(001)-oriented AlLiO₂ surface (space group P4₁2₁2, tetragonal), 7.8 Å thick film; RPBE; theoretical lowest direct band-gap energy E_dir 3.922 eV
Au4N3F3 (space group C2), (100) surface, 13.4 Å film; DFT-PBE (remark: doubtful: the gap is so narrow that the bands may be crossed or inverted); theoretical electronic band gap 0.09 eV
NaLaNi2O4 (space group Amm2); MACE-MPA-0 (machine-learned potential); cell volume per atom 14.1 Å^3/atom
(111)-oriented fluorite CdF₂ surface (space group Fm3̄m, cubic), 12.5 Å thick film; rVV10; valence band maximum below the vacuum level 8.36 eV; vs observed: CdF2 (Fm-3m): ionisation energy = 11.7 eV (photoemission threshold, UPS)
ThCl4 (space group I41/amd), (110) surface, 11.9 Å film; DFT-PBEsol; valence band maximum below the vacuum level 8.15 eV
B₂NP (space group P3m1, trigonal), neutral V_B (4-fold site), vs. pure elements, 36 atoms/cell; DFT-PBEsol; E_form 0.49 eV
Ir₃RhO₈ (space group Cmmm, orthorhombic), N_O (site 2 of 3), substituted fraction x = 1/16; DFT-PBEsol; density of states within about 0.4 eV of the Fermi energy 0.458 states/eV per atom
Sb₄S₃Te₃, neutral Sb_S (6-fold site) in a sheet, vs. pure elements, 20 atoms/cell; PBE+D3(BJ) (remark: doubtful: it includes the strain energy of another functional's geometry); E_form 1.54 eV
Sn₂Li₇ (space group Cmmm, orthorhombic), neutral V_Li (site 1 of 6), Sn-rich environment, 36 atoms per supercell; DFT-PBE; E_form 0.30 eV
(112̄0)-oriented InBNP surface (space group P3m1, trigonal), 6.8 Å thick film; MACE-MPA-0 (machine-learned potential); surface energy 0.52 J/m^2
rock-salt SnTe (space group Fm-3m), (001) surface, 9.4 Å film; revPBE; electron affinity χ 3.67 eV; vs observed: SnTe (Fm-3m): electron affinity = 4.2 eV (8e+20 carriers per cm³, from Al-Al2O3-SnTe junction, tunnelling)
Ga₄SeS₃ (space group P3m1, trigonal), neutral V_Se, 32-atom supercell at -2.4% (0001) epitaxial strain; PBE+D3(BJ); average outward movement of the atoms coordinating the defect site -0.251 angstrom; largest host-atom relaxation distance 0.265 angstrom